Computed values

1. Sc2Rh4ZnGa [P4/mmm], neutral Zn antisite on the Rh site, 32-site supercell: HSE06 mean density of states in a window of roughly ±0.4 eV centred on E_F 0.205 states/eV per atom
2. RbMnCl2Br [I4/mcm], neutral Br vacancy, 30-site supercell: LDA+U (remark: doubtful) net magnetic moment of the simulation cell (spin only) 0.009 μ_B, largest on-site spin moment 4.497 μ_B
3. (010) Zr5NbC6 surface [C2/m], film 14.7 angstroms in thickness: PBEsol computed band gap 0.0 eV
4. TlAu3O6 [C2/m]: HSE06+D3(BJ) computed maximum gap around the Fermi energy 2.474 eV, computed energy gap between occupied and unoccupied states 2.474 eV
5. (001) Ba2AuO4 surface [I4/mmm], film 19.3 angstroms in thickness: HSE12s mean density of states in a window of roughly ±0.2 eV centred on E_F 0.046 states/eV per atom
6. (100) SrCaSb surface [I4/mmm], film 4.8 angstroms in thickness: r2SCAN electron affinity (EA) 2.1 eV
7. Nb3Si2 [P4/mbm], Fe incorporated on the Nb sublattice (4-fold site), x_Fe = 16.7%: PBEsol+DMFT highest long-lived on-site d-electron moment in the paramagnetic (PM) phase 1.765 μ_B, largest unscreened (instantaneous) d-shell local moment 2.307 μ_B
8. YBr3 [R-3], sheet, 4 layers: HSE06+D3(BJ) electron affinity (EA) 3.1 eV
9. Rh2Pt9Au [P4/mmm], Zn incorporated on the Rh sublattice, 1/4 substitution: r2SCAN substitution energy E_sub -1.5 eV
10. L10 VPt: rMGGAC mean density of states in a window of roughly ±0.2 eV centred on E_F 0.727 states/eV per atom, avg. Fermi velocity v_F 4.158 10⁵ m/s
11. Ti3FeAl3Si2 [P-62m], vanadium incorporated on the Ti sublattice, x_V = 11.1%: r2SCAN cell length a 6.396 angstrom, lattice parameter c 3.690 angstrom, mean dopant-site bond length (CN = 11) 2.765 angstrom, relative change in mean atomic volume -1.020 %
12. CoAgAl [I4mm]: r2SCAN+rVV10 mean density of states in a window of roughly ±0.2 eV centred on E_F 0.448 states/eV per atom, avg. Fermi velocity v_F 4.663 10⁵ m/s